## thermal ALD of MoSi2 on Si-terminated tetragonal MoSi2(112) from MoF5, then SiCl4, then H2, doses: 10 Pa for 2 s then 100 Pa for 10 s then 100 Pa for 10 s, with 5 s purges
a mean-field microkinetic model on optB88-vdW//rev-vdW-DF2 (worse than guessing on published processes) results
remark: this model missed its lab check; growth from the precursor alone may be false; saturation is unsure, as dense layers rebuild the surface; unlimited, CVD-like growth from an endless supply of gas, off the film's composition
net number of Mo atoms deposited per unit area per cycle at 100 °C: 160 atoms/nm²
net number of Si atoms deposited per unit area per cycle at 100 °C: 0.00 atoms/nm²
net number of Mo atoms deposited per unit area per cycle at 300 °C: 2.1 atoms/nm²
net number of Si atoms deposited per unit area per cycle at 300 °C: 0.00 atoms/nm²
net number of Mo atoms deposited per unit area per cycle at 400 °C: 0.44 atoms/nm²
net number of Si atoms deposited per unit area per cycle at 400 °C: 0.00 atoms/nm²

## thermal ALD of Mo3Si on Si-terminated Mo3Si(110) from MoH2Cp2, then SiHCl3, then H2, doses: 10 Pa for 2 s then 100 Pa for 10 s then 100 Pa for 10 s, with 5 s purges
a mean-field microkinetic model on optB88-vdW//rev-vdW-DF2 (worse than guessing on published processes) results
remark: this model missed its lab check; growth from the precursor alone may be false; the model has no sink for the precursor's carbon, so any that stays limits growth; some by-products' volatility is assumed; no growth of Mo3Si, with solid C favoured; that may be false, as this functional puts deposition too far uphill
net number of Mo atoms deposited per unit area per cycle at 200 °C: 0.00 atoms/nm²
net number of Si atoms deposited per unit area per cycle at 200 °C: 0.00 atoms/nm²
net number of Mo atoms deposited per unit area per cycle at 300 °C: 0.00 atoms/nm²
net number of Si atoms deposited per unit area per cycle at 300 °C: 0.00 atoms/nm²
net number of Mo atoms deposited per unit area per cycle at 400 °C: 0.019 atoms/nm²
net number of Si atoms deposited per unit area per cycle at 400 °C: 0.028 atoms/nm²

## Mo deposition on the (110) face of Mo via thermal ALD half-cycles of Mo(acac)3 and B₂H₆, doses: 10 Pa for 2 s then 100 Pa for 10 s, with 5 s purges, acac: acetylacetonate
a mean-field microkinetic model on optB88-vdW//rev-vdW-DF2 (worse than guessing on published processes) results
remark: this model missed its lab check; the precursor already loosens a ligand as it lands; the model has no sink for the precursor's carbon, so any that stays limits growth; no growth of Mo, with solid B favoured; that may be false, as this functional puts deposition too far uphill
net number of Mo atoms deposited per unit area per cycle at 200 °C: 0.00 atoms/nm²
net number of Mo atoms deposited per unit area per cycle at 300 °C: 0.00 atoms/nm²
net number of Mo atoms deposited per unit area per cycle at 400 °C: 0.00 atoms/nm²